* Rh_5 cluster on α-cristobalite SiO$_{2}$(101) with 4.9 Si-CH$_{3}$ groups per nm², lowest form found, unreacted with the surface: r2SCAN+rVV10 (remark: this method missed its lab check; rests on an intact structure that is metastable against reacting with the surface) energy per atom relative to the bulk metal 2.83 eV, binding energy per atom against free atoms (positive if bound) 2.96 eV, energy to split into adsorbed clusters of 3 and 2 atoms 3.97 eV
* 6-atom Pd cluster on bare Ti-terminated TiN(111), lowest form found, unreacted with the surface: PBEsol (remark: the same calculation in r2SCAN+rVV10 missed its lab check; a larger cell may hold a lower, longer shape; the slab's magnetism may be an artefact) energy per atom relative to the bulk metal -0.85 eV, binding energy per atom against free atoms (positive if bound) 5.30 eV, energy to split into adsorbed clusters of 4 and 2 atoms 0.70 eV, energy to split into adsorbed clusters of 3 and 3 atoms 0.70 eV
* a 3-atom W cluster on bare Si(100), with buckled dimers (p(2×2)), lowest form found, unreacted with the surface: rev-vdW-DF2 (remark: the same calculation in r2SCAN+rVV10 missed its lab check; an atom lies within the surface; may include a change of the surface itself; a cluster reacted with the surface in this method; the flat form isn't level) energy per atom relative to the bulk metal 2.08 eV, binding energy per atom against free atoms (positive if bound) 6.65 eV
* Cu cluster with 5 atoms on a free-standing MoS$_{2}$ single layer containing V_S at one in 16 top S sites, lowest form found, unreacted with the surface: rev-vdW-DF2 (remark: the same calculation in r2SCAN+rVV10 missed its lab check) energy per atom relative to the bulk metal 1.04 eV, binding energy per atom against free atoms (positive if bound) 2.56 eV
* a 4-atom Pd cluster on bare monoclinic HfO2(-111), lowest form found, unreacted with the surface: r2SCAN+rVV10 (remark: this method missed its lab check; this method wrongly makes the bulk metal magnetic) energy per atom relative to the bulk metal 1.43 eV